First-principles data

compound & symmetry & method & result \\
\hline
Fe18Al20Si & P2/m & r²SCAN & density 5.10 g/cm3; atomisation energy per atom 4.32 eV/atom; N(EF) 0.45 per eV per atom \\
Hf3Te5 & P-1 & r2SCAN+rVV10 & density 8.51 g/cm3; signed distance to the hull of all other phases (positive above) 0 meV/atom; atomisation energy per atom 5.02 eV/atom; N(EF) 0.44 per eV per atom \\
cubic Au3B7O13Cl & F-43c & r²SCAN & density 6.36 g/cm3; signed distance to the hull of all other phases (positive above) 77 meV/atom; atomisation energy per atom 5.66 eV/atom \\
monoclinic BaMoAgP3 & Pc & r²SCAN & density 5.64 g/cm3; signed distance to the hull of all other phases (positive above) 85 meV/atom; atomisation energy per atom 4.10 eV/atom; N(EF) 0.33 per eV per atom \\